Computed values

HSE06+BSE run on Y2O2Te in I4/mmm, no. 139 finished: binding energy of the lowest direct exciton = 0.416 eV, energy of the lowest bright exciton = 2.690 eV, refractive index at 589 nm with excitons = 2.988